Simulation summary

Crystal  System  Functional  Remark  Result
5-atom Ag nanocluster on the clean (10$\bar{1}$0) face of wurtzite-type ZnO  most stable structure located, not reacted with the substrate  r2SCAN+rVV10  this method missed its lab check  binding energy per atom against isolated adatoms (positive if bound) 0.90 eV; energy to detach one atom as an isolated adatom 1.05 eV; energy per atom relative to the bulk metal 0.91 eV; binding energy per atom against free atoms (positive if bound) 2.27 eV; energy to split into adsorbed clusters of 3 and 2 atoms 0.80 eV
unsupported (211) nanosheet comprising 5 cationic layers of antipolar Pbca-ZrO$_{2}$  indexed using lattice constants 10.1 × 5.3 × 5.1 Å, uncoated, variable-cell relaxation in plane, as-cut area basis  LDA on r2SCAN+rVV10 geometries  not checked against measurements  surface energy (mean of both faces) 1.32 J/m2; energy relative to the bulk monoclinic (P21/c) phase 402.8 meV per cation; energy of the crystal that it was cut from relative to the bulk monoclinic (P21/c) phase 26.4 meV per cation; magnitude of the difference between its faces' vacuum levels 0.00 eV